Simulation summary

Q: What does DFT (PBEsol) give for HfZrCr3Mo (R3m, #160)?
A: The near-Fermi-level density of states (DOS, window half-width ≈ 0.4 eV) is 0.757 states/eV per atom, the arithmetic mean of the Voigt and Reuss shear moduli is 64.81 GPa, the E_VRH is 175.5 GPa, the highest Gamma-point phonon wavenumber of the calculated cell is 355.7 cm-1, the mixing enthalpy with respect to F-43m HfZrCr4 and F-43m HfZrMo4 is 16.60 meV/atom and the isotropic Poisson ratio (VRH) is 0.354.